DFT results

We ran rev-vdW-DF2 on a sheet of BAs (space group P3m1) (3 layers) and found that its conduction-band effective mass is 0.28 mₑ. We ran PBEsol on monoclinic BaSr₃Mg₂P₃Cl₃ (space group Cm, monoclinic) and found that its conduction-band effective mass is 0.29 mₑ. When rhombohedral Bi₂AlGaO₆ (space group R3, rhombohedral) is calculated with PBE, the conduction-band effective mass is 0.52 mₑ. We ran PBEsol on tetragonal Hf₂SnSiO₈ (space group I-4m2, tetragonal) and found that its conduction-band effective mass is 0.53 mₑ. We ran rev-vdW-DF2 on a sheet of BN (space group P-6m2) (3 layers) (remark: doubtful) and found that its conduction-band effective mass is 0.52 mₑ. We ran PBE+D3(BJ) on a sheet of W3MoS7Te (space group Cm) (2 layers) and found that its conduction-band effective mass is 0.47 mₑ. We ran PBE+D3(BJ) on a two-dimensional (2D) nanosheet of β-GaS (number of layers: 2) and found that its conduction-band effective mass is 0.52 mₑ. We ran r2SCAN+SOC on a two-dimensional (2D) nanosheet of monoclinic In₄Te₂SeS (space group Pm, monoclinic) (number of layers: 2) and found that its conduction-band effective mass is 0.20 mₑ. When a sheet of WMoO6 (space group Pmn21) (2 layers) is calculated with r2SCAN+rVV10, the conduction-band effective mass is 0.55 mₑ. When triclinic ZrSn₃Se₃S₅ (space group P1, triclinic) is calculated with PBE+D3(BJ), the conduction-band effective mass is 0.48 mₑ. We ran GLLB-SC on a two-dimensional (2D) nanosheet of hexagonal Ga₂SeS (space group P6₃mc, hexagonal) (number of layers: 3) and found that its conduction-band effective mass is 0.46 mₑ. When a two-dimensional (2D) nanosheet of monoclinic Hf₃S₅Se (space group Cm, monoclinic) (number of layers: 2) is calculated with PBE+D3(BJ) (remark: doubtful), the conduction-band effective mass is 0.42 mₑ. We ran r2SCAN on cubic Ba₃SrO₄ (space group Pm-3m, cubic) and found that its conduction-band effective mass is 0.48 mₑ. We ran LDA on orthorhombic Li₂CdGeO₄ (space group C222₁, orthorhombic) and found that its conduction-band effective mass is 0.40 mₑ. When hexagonal AlI₃O₉ (space group P6₃, hexagonal) is calculated with r2SCAN+D3(BJ)-ATM, the conduction-band effective mass is 0.80 mₑ. When a two-dimensional (2D) nanosheet of orthorhombic PbSe (space group Cmcm, orthorhombic) (number of layers: 4) is calculated with rev-vdW-DF2 (remark: doubtful), the conduction-band effective mass is 0.11 mₑ. We ran r2SCAN on monoclinic SnPbGe₆Te₈ (space group Cm, monoclinic) (remark: doubtful) and found that its conduction-band effective mass is 0.23 mₑ. We ran PBE+D3 on Ga3Al5Sb3As5 (space group Cm) and found that its conduction-band effective mass is 0.05 mₑ. We ran r2SCAN on monoclinic La₂YAlO₆ (space group P2₁, monoclinic) and found that its conduction-band effective mass is 0.58 mₑ. When a two-dimensional (2D) nanosheet of 2H-WSSe (number of layers: 2) is calculated with LDA (VWN), the conduction-band effective mass is 0.60 mₑ. We ran PBE+D3(BJ) on a two-dimensional (2D) nanosheet of hexagonal InS (space group P6₃/mmc, hexagonal) (1-layer) and found that its conduction-band effective mass is 0.25 mₑ. When orthorhombic In₅NP₃As (space group Imm2, orthorhombic) is calculated with r2SCAN+D3(BJ) (remark: doubtful: the gap is so narrow that the bands may be inverted), the conduction-band effective mass is 0.03 mₑ. We ran r2SCAN+rVV10 on a two-dimensional (2D) nanosheet of rhombohedral SnSb₂Te₄ (space group R-3m, rhombohedral) (1-layer) and found that its conduction-band effective mass is 0.11 mₑ. When monoclinic Sn₂GeSi₃N₈ (space group Pm, monoclinic) is calculated with PBE, the conduction-band effective mass is 0.32 mₑ.